First-principles data

germanium (Fd-3m), chlorine interstitial at the Lomer edge dislocation, Burgers vector 1/2⟨110⟩, line along ⟨110⟩, glide plane (001), core structure: 5/7 ring, one defect per 16.1 Å of line by dielectric-dependent r²SCAN hybrid on r²SCAN geometries (remark: the same calculation in r2SCAN missed its lab check in Si; an electronic state is unsure; the crystal between the cell's cores is strongly sheared) => dislocation binding energy of the defect with charge +1, positive if attractive 2.37 eV
silicon (Fd-3m), interstitial chlorine atom at a 90° Shockley partial dislocation, Burgers vector 1/6⟨112⟩, line along ⟨110⟩, glide plane (111), core structure: glide set, with the single-period reconstruction, one defect per 15.4 Å of line by r2SCAN meta-GGA (remark: this method missed its lab check; the clean core has a lower form, which was corrected for) => dislocation binding energy for a Fermi level 0.08 eV above the valence band maximum, positive if attractive 1.55 eV, dislocation binding energy for a Fermi level 0.59 eV above the valence band maximum, positive if attractive 1.65 eV
indium(III) phosphide (F-43m), Ni substituting for In at the In-core Lomer edge dislocation, Burgers vector 1/2⟨110⟩, line along ⟨110⟩, glide plane (001), core structure: 5/7 ring, one defect per 16.7 Å of line by r2SCAN meta-GGA (remark: this method missed its lab check in Si; may be much too strong, as the cell's other dislocations add to the shear; includes the potential of a charged line, which depends on the cell; the crystal between the cell's cores is strongly sheared) => binding energy to the dislocation (positive = attractive) for a mid-gap Fermi level, charge state +1 at the core and -1 in the bulk 0.62 eV, dislocation binding energy of the defect with charge -1, positive if attractive 0.24 eV
silicon carbide (F-43m), P_Si at the Si core of the 90° Shockley partial dislocation, Burgers vector 1/6⟨112⟩, line along ⟨110⟩, glide plane (111), core structure: glide set, with the double-period reconstruction, one defect per 12.3 Å of line by r2SCAN meta-GGA (remark: this method missed its lab check in Si) => dislocation binding energy of the defect with charge +1, positive if attractive 0.72 eV
boron arsenide (F-43m), In_B at the B core of the 30° Shockley partial dislocation, Burgers vector 1/6⟨112⟩, line along ⟨110⟩, glide plane (111), core structure: glide set, with its core atoms paired along the line, one defect per 13.5 Å of line by HSE06 on r²SCAN geometries (remark: the same calculation in r2SCAN missed its lab check in Si) => dislocation binding energy of the defect with charge 0, positive if attractive 1.14 eV
gold (Fm-3m), sulfur replacing gold at the 60-degree (1/2)⟨110⟩ dislocation, Burgers vector 1/2⟨110⟩, line along ⟨110⟩, glide plane (111), one defect per 8.7 Å of line by GGA-PBEsol (remark: the same calculation in r2SCAN missed its lab check in other metals) => binding energy to the dislocation (positive = attractive) 0.27 eV
C (Fd-3m), interstitial O at the Lomer edge dislocation, Burgers vector 1/2⟨110⟩, line along ⟨110⟩, glide plane (001), core structure: 5/7 ring, one defect per 10.1 Å of line by r2SCAN meta-GGA (remark: this method missed its lab check in Si; the crystal between the cell's cores is strongly sheared) => dislocation binding energy for a Fermi level 0.05 eV above the valence band maximum, positive if attractive 7.87 eV, dislocation binding energy for a Fermi level 3.5 eV above the valence band maximum, positive if attractive 7.87 eV
gallium(III) nitride (P6_3mc), F_N at the perfect basal screw dislocation, Burgers vector 1/3⟨11-20⟩, line along ⟨11-20⟩, core structure: shuffle set, in the middle of a six-membered ring, one defect per 12.7 Å of line by HSE06 on r²SCAN geometries (remark: the same calculation in r2SCAN missed its lab check in Si) => dislocation binding energy of the defect with charge +2, positive if attractive 1.43 eV, dislocation binding energy of the defect with charge 0, positive if attractive 2.66 eV
gallium(III) phosphide (F-43m), Ni_Ga substitutional defect in the Ga core of a 60° full dislocation, Burgers vector 1/2⟨110⟩, line along ⟨110⟩, glide plane (111), core structure: glide set, with a 5/7 ring and a single period, one defect per 15.4 Å of line by HSE06 on r²SCAN geometries (remark: the same calculation in r2SCAN missed its lab check in Si) => dislocation binding energy for a Fermi level 0.28 eV above the valence band maximum, positive if attractive 1.29 eV, dislocation binding energy for a Fermi level 1.51 eV above the valence band maximum, positive if attractive 0.81 eV
GaAs (F-43m), Zn on Ga's site at the Ga core of the perfect 60° dislocation, Burgers vector 1/2⟨110⟩, line along ⟨110⟩, glide plane (111), core structure: glide set, with a 5/7 ring and a single period, one defect per 16.0 Å of line by r2SCAN meta-GGA (remark: this method missed its lab check in Si; includes the potential of a charged line, which depends on the cell) => dislocation binding energy of the defect with charge -1, positive if attractive 0.32 eV
boron phosphide (F-43m), P_B at the B core of the 30° Shockley partial dislocation, Burgers vector 1/6⟨112⟩, line along ⟨110⟩, glide plane (111), core structure: glide set, with its core atoms paired along the line, one defect per 12.8 Å of line by r2SCAN meta-GGA (remark: this method missed its lab check in Si; includes the potential of a charged line, which depends on the cell) => dislocation binding energy for a Fermi level 0.15 eV above the valence band maximum, positive if attractive 1.80 eV, dislocation binding energy for a Fermi level 1.15 eV above the valence band maximum, positive if attractive 1.74 eV
zinc(II) oxide (P6_3mc), interstitial Cu at the threading screw (c-type) dislocation, Burgers vector [0001], line along [0001], lowest core structure found, one defect per 10.4 Å of line by HSE06 on r²SCAN geometries (remark: the same calculation in r2SCAN missed its lab check in Si) => dislocation binding energy of the defect with charge +1, positive if attractive 2.66 eV